DFT results

formula	space group	functional	calculated bandgap [eV]
ZnPt2O5	Pnma	HSE06 hybrid DFT	3.24
KAsP2O7	#15	HSE06 hybrid DFT	6.24
YBi15O24	Pm	HSE06 hybrid DFT	2.56
CoGa4N5	#156	DFT (PBEsol)	0.00
CaCo2Zn2	#139	r2SCAN meta-GGA	0.00
SrLaY3Ge3O13	#173	HSE06 hybrid DFT	5.44
Ta3Nb3V2Ir8Ge8	#25	r2SCAN meta-GGA	0.73
ZnSb2O4 (zinc antimonite)	#135	HSE06 hybrid DFT	3.55